Calculated properties

[transition-state theory on rev-vdW-DF2//r2SCAN+rVV10 (no better than guessing on published processes)] bare Cu(111) vs. methylated amorphous SiO2 standing in for SiOCH, σ(Si-CH3) = 2.8 nm⁻², σ(OH) = 1.4 nm⁻², initial uptake of bis(ethylcyclopentadienyl)ruthenium after the inhibitor 1-hexyne (100 Pa; a full layer wherever it stays), precursor partial pressure 10 Pa (remark: this method missed its lab check on sticking probabilities; first steps on ideal surfaces, not a film's selectivity; one patch of a glass that a learned potential made; the limits are for a further step that takes 1 s or no time; the slab may have a lower form; this approach missed its lab check on selectivity; uptake on Cu(111) is rough; uptake on SiOCH may be too high): lower bound on log10 of the ratio of uptake rates, Cu(111) to SiOCH, at 150 °C = 12.1, upper limit of the log10 uptake-rate ratio Cu(111)/SiOCH at 150 °C = 17.2